First-principles data

According to HSE06 (partly with r2SCAN force constants) + T-matrix and Boltzmann transport, Au on Zn's site in wurtzite ZnO (space group P63mc) (charge -1, Au relaxed off the site, no free-carrier scattering, 1e20 defects/cm³, averaged over directions) (remark: the same calculation in r2SCAN missed its lab check on dopants that give free carriers; the defect's scattering is probably a little low) has a κ_lat at 300 K with the defect modeled as a pure force-constant perturbation of 35.4 W/mK. According to transition-state theory on r2SCAN+rVV10, the reaction Mo(cht)(CO)3 → Mo(cht)(CO)2* + CO (Mo(cht)(CO)3 = tricarbonyl(cycloheptatriene)molybdenum) at a full inhibitor layer of acetylacetone (enol) (bound by Hacac + OH* → C5H7O2* + H2O; 3.6 per nm²), less one molecule per cell, on amorphous Al2O3 surface with an OH density of 7.2 nm⁻² (A = 1.11 nm², P = 10 Pa) (remark: not checked against measurements; a lower path may exist; an unconfirmed saddle; one patch of a glass that a learned potential made; the slab has a lower form; with estimated vibrations) has an Arrhenius activation energy of the reaction from the adsorbed state at 250 °C of 2.72 eV, a log10 of the frequency factor for reaction of the adsorbed molecule in s⁻¹ at 250 °C of 11.8, a common logarithm of the forward reaction rate coefficient (per second, from the adsorbed state) at 250 °C of -14.4, a base-10 logarithm of the reverse rate coefficient in s⁻¹ at 250 °C of 10.0 and a log10 of the reaction probability at 250 °C of -26.4. According to RPBE//rev-vdW-DF2, the reaction CH3N(CH3)CH2CH2NCH3* → CH3N(CH3)CH2CH2NCH2* + H* on Ni/Si-terminated NiSi(111) (remark: not checked against measurements) has a ΔE_rxn (species adsorbed separately) of -0.05 eV. At the LAK on r2SCAN geometries level, an O atom (bonded to 3 Ga and 1 Zn at 1.91 to 2.12 Å) in a-InGaZnO4 (cooling rate 270 K/ps) (melt-quench model no. 8, without defects) (remark: such values missed their lab check; a learned potential made the glass) shows a NQCC C_Q for ¹⁷O of -3.12 MHz. According to PBEsol at r2SCAN's lattice, the S(Si)–B(Si) complex in diamond cubic Si (defect charge 0, point group C3v) has an average B–Si bond length (3 bonds of the defect B, 64-site supercell, single k-point) of 2.025 angstrom and an average S–Si bond length (3 bonds of the defect S, 64-site supercell, single k-point) of 2.350 angstrom. At the GGA-PBEsol level, wurtzite-structure GaN ((0001) film, biaxial in-plane strain of 0%) (remark: the same calculation in r2SCAN+rVV10 missed its lab check) shows an ε∞ (E ⊥ c) of 5.84 and an ε∞ parallel to c of 6.03. At the PBE0-D3(BJ)//ωB97X-D3(BJ) level, the gas-phase reaction e + MoSF4 → MoSF3 + F⁺ + 2e (remark: not checked against measurements) shows a thermodynamic threshold energy at 0 K of 21.73 eV. At the LAK on r2SCAN geometries level, a Ga atom (bonded to 4 O; 3.36 Å from the defect) at an O vacancy (charge +2; the missing O was bonded to 2 In and 2 Zn; nearest metals Zn at 2.0 Å, In at 2.4 Å, In at 2.4 Å, Zn at 3.0 Å and Ga at 3.4 Å) in amorphous In-Ga-Zn oxide (In:Ga:Zn = 1:1:2) (remark: such values missed their lab check; a learned potential made the glass; includes a lasting rearrangement of the glass) shows a nuclear quadrupole coupling constant C_Q of ⁷¹Ga of -19.7 MHz. According to r2SCAN+rVV10, HfO2 in the tetragonal P42/nmc structure with La replacing 6.25% of the cations, charge-balanced by vacancies on 1.56% of the O sites (in-plane lattice fixed to the polar phase's (001) plane at -2% biaxial strain, most stable orientation of this phase, one Hf30La2O63 special quasirandom structure) (remark: not checked against measurements; the tetragonal cell is distorted, and is tetragonal only on average) has a shortest edge length of the pseudo-cubic unit cell of 4.943 angstrom, an intermediate axis length of the pseudocubic unit cell of 5.158 angstrom and a longest pseudocubic axis of 5.231 angstrom. According to transition-state theory on PBE0-D3(BJ), the gas-phase reaction ZnMe(StBu) → ZnMe(SH) + Me2C=CH2 (remark: not checked against measurements) has a log10[k∞(200 °C)/s⁻¹] of -10.0, a log10[k∞(300 °C)/s⁻¹] of -5.7 and a log10[k∞(400 °C)/s⁻¹] of -2.7. At the r²SCAN level, an ordered alloy with C on 1 of 8 P sites in InP (space group F-43m) (neutral In8P7C cell of symmetry F-43m, in tension along [111], other stresses relaxed) shows a true tensile stress at 15% strain of 12.2 GPa, a true tensile stress at 16.2% strain of 11.9 GPa and a true tensile stress at 17.5% strain of 10.8 GPa. At the PBE0-D3(BJ)//ωB97X-D3(BJ) level, the gas-phase dissociative electron attachment e⁻ + ZnEt2(NCMe) → ZnEt(NCMe)⁻ (as loosely held pieces) + C2H5 (NCMe: acetonitrile) (remark: not checked against measurements) shows a thermodynamic threshold energy at 0 K of 1.70 eV.